Simulation summary

r2SCAN+rVV10 gives a sheet of MgSn5O6 [Pmm2] (1 layer) (remark: doubtful: it includes the strain energy of another functional's geometry) an E_form of -1.53 eV/atom. PBEsol predicts that the (001) surface plane of Pd4 Se1 [P-421c, tetragonal] (5.6 Å thin film) has a work function of 4.95 eV. Measurements on Sb2Se3 (Pnma) find a smallest direct gap of 1.22 eV. PBE0@PBE gives antimony triselenide (Sb2Se3) [Pnma, orthorhombic] a computed E_g (direct) of 1.873 eV. PBE+D3(BJ) gives a (110)-oriented film of magnesia (MgO) (t ≈ 8 Å, outermost Mg atoms replaced with Cd) a valence band maximum below the vacuum level of 5.26 eV.